Calculated properties

X1-yttrium orthosilicate, O interstitial, in the growth that favours it most; r2SCAN with HSE06 band edges (remark: further charges may be stable); defect formation energy ΔHD,q (q = +2, EF = EV) 0.76 eV
AlO6VW (P-31c); r2SCAN + SOC; orbital moment per V atom (M ∥ c) -0.041 μ_B; V orbital magnetic moment (spin quantization axis along [1 −1 0]) -0.037 μ_B
Ga3Hf5 (P63/mcm); DFT (r2SCAN); total spin moment M_spin with spin–orbit coupling (SOC) 0.91 μB per formula unit
La5NO2S4 (C2/m), O-on-N antisite defect; r2SCAN with HSE06 band edges (remark: further charges may be stable); charge-state transition level (+1/0) referenced to the VBM 2.23 eV
Ti3AlC2 (P63/mmc), holes; r2SCAN + SOC (remark: The undoped crystal's own electrons and holes change the coefficient by 10 μV/K or more up to 10²¹ per cm³ at 300 K, up to 10²¹ at 600 K and up to 10²¹ at 900 K, and the second set's often at heavier doping and lower temperature too. Those values hang on the overlap, and on giving electrons and holes the same relaxation time. r2SCAN can close a real gap. HSE06 gives these bands no gap); maximum S²σ/τ at 300 K 4.1 ×10¹⁰ W/(m K² s); maximum S²σ/τ at 600 K 10 ×10¹⁰ W/(m K² s); maximum S²σ/τ at 900 K 14 ×10¹⁰ W/(m K² s)
C12H8AgF6N6P (P-1); r2SCAN+rVV10 shifted to the HSE06 gap; α at 589 nm (direct transitions only) 1.3 per μm
Al2Cr2V3 (R-3m); DFT (r2SCAN); spin wave stiffness D 4640 meV Å²; magnetic exchange stiffness (Aex) 24 pJ/m
Rb2Fe2Br7 (P1); r2SCAN+U+rVV10; total magnetic moment per atom 0.00 μB/atom
Mo–Zr metallic glass (52 at.% Mo and 48 at.% Zr); DFT (r2SCAN) (remark: a learned potential made the glass); modulus of elasticity 74.233 GPa
CaIn4Pt (Cmcm); DFT (r2SCAN); EFG Vzz (Pt) 4.87 ×10²¹ V/m²; platinum electric field gradient (EFG) asymmetry parameter 0.16
AuBiO3 (Pnma); r2SCAN+rVV10; absolute value of eQV_zz/h at the gold nucleus 240 MHz; highest-frequency Au NQR line 127 MHz
HP2-silicon disulfide (P21/c), holes; r2SCAN + SOC; maximum S²σ/τ at 300 K 8.2 ×10¹⁰ W/(m K² s); maximum S²σ/τ at 600 K 10 ×10¹⁰ W/(m K² s); maximum S²σ/τ at 900 K 12 ×10¹⁰ W/(m K² s)
C2H6N4O4PRb (Fdd2); r2SCAN+rVV10; RMS atomic displacement (N, a axis, 298 K) 0.137 Å; rms displacement of N along the b axis at 298 K 0.110 Å; √⟨u_c²⟩ of N at 298 K 0.156 Å; RMS atomic displacement (H, a axis, 298 K) 0.179 Å; rms displacement of H along the b axis at 298 K 0.152 Å; √⟨u_c²⟩ of H at 298 K 0.199 Å
AgF4Fe (Cmcm); r2SCAN + SOC; anisotropy constant K 0.35 MJ/m³; anisotropy energy E_ani 0.18 meV per magnetic atom
HgIn3Na2 (Pmm2); DFT (r2SCAN); fraction of daylight transmitted by a 10-nm-thick film 33 %
cubic diamond (carbon), As–As defect pair (As_C–As_C); hybrid DFT (HSE06) (remark: As_C–As_C(-2) is lower with its parts further apart; As_C–As_C(-1) is lower with its parts further apart); metastable charge-state transition level (-1/-2) referenced to the VBM 4.03 eV; metastable charge-state transition level (-1/-2) under the CBM 1.27 eV